Q: What does PBE+U give for tetragonal Ni2SeO4 in #91?
A: The E_form is -1.05 eV/atom.

Task: estimate the DFT-PBEsol result for monoclinic Sc3Al2N5 in #12 (biaxially strained by +3% in the (100) plane).
Answer: hole eff. mass (directional harmonic avg.) 0.444 m0 and direction-averaged in-plane stress σ_ip (positive for tension) 12.83 GPa

Experiment gives Sc3AlC (Pm-3m) a = 4.48 Å (perovskite).
Q: What does DFT-PBEsol give for antiperovskite Sc3AlC in #221?
A: The density is 3.237 g/cc, the mean nearest-neighbour distance is 2.419 Å, the a-axis lattice constant is 4.468 Å and the mean Sc-site bond distance (CN = 2) is 2.234 Å.

Task: estimate the r2SCAN+D4 result for orthorhombic AgCuHgI4 in #16 (biaxially strained by +2.4% in the (100) plane, cell otherwise fixed).
Answer: computed energy band gap 0.72 eV